* CuAlTe2 (R3m): MACE-MPA-0 (machine-learned potential) bulk elastic modulus 47 GPa
* tetragonal ordered GeMgS0.5Te1.5 (P4/mmm): SevenNet-0 (machine-learned potential) bulk elastic modulus 51 GPa
* Ir6Pt (C2/m): PBEsol bulk elastic modulus 372 GPa
* In6Ga2N (Fm-3m): MACE-MPA-0 (machine-learned potential) (remark: doubtful: the cell is unstable against strain in DFT) bulk elastic modulus 39 GPa
* TiRhCoCd (F-43m): PET-OMat-S (machine-learned potential) bulk elastic modulus 167 GPa
* hexagonal Cu7Au (P-6m2): SevenNet-l3i5 (machine-learned potential) bulk elastic modulus 155 GPa
* hexagonal MoPt3 (P6_3/mmc): r2SCAN bulk elastic modulus 285 GPa
* Pb2AuO2I (R-3m): r2SCAN bulk elastic modulus 54 GPa
* monoclinic Ag2CdSiSe3Te (Cm), at p = 0.5 GPa: PBEsol bulk elastic modulus 53 GPa
* Fe3PtPd4 (Pmmm): EAM (force field) bulk elastic modulus 182 GPa
* tetragonal Y4Au3Sb (I4/mmm): PBEsol bulk elastic modulus 86 GPa
* orthorhombic Mg3LaPr2Ag3 (Amm2): SevenNet-l3i5 (machine-learned potential) bulk elastic modulus 50 GPa
* tetragonal LiAgSnN2 (P-4m2): PBEsol bulk elastic modulus 95 GPa
* monoclinic MgAl2Se2Te2 (C2): r2SCAN bulk elastic modulus 35 GPa
* rhombohedral ZnAlSbSe (R3m): MACE-MPA-0 (machine-learned potential) bulk elastic modulus 49 GPa
* LiVSe2 (P-3m1), at 4 GPa: PET-OMat-S (machine-learned potential) bulk elastic modulus 63 GPa
* tetragonal GaN (P4_2/mnm): GFN1-xTB (tight binding) bulk elastic modulus 90 GPa [experimental value: GaN (hexagonal, P63mc): bulk modulus = 188 GPa]
* tetragonal Zn3NbAu4 (P4/mmm): PET-MAD-S 1.6 (machine-learned potential) bulk elastic modulus 124 GPa
* tetragonal Pr2ZnSi (P4/mmm): SevenNet-0 (machine-learned potential) bulk elastic modulus 53 GPa
* tetragonal BeMgO2 (I-42d): r2SCAN bulk elastic modulus 165 GPa
* C6F4Cl2 (P21/c): rVV10 bulk elastic modulus 11 GPa
* orthorhombic NbV2Sb (Ama2): PET-MAD-S 1.6 (machine-learned potential) bulk elastic modulus 154 GPa
* TiMo (C2/m): PBEsol bulk elastic modulus 182 GPa
* hexagonal Zr2CdC (P6_3/mmc): PET-OMat-S (machine-learned potential) bulk elastic modulus 98 GPa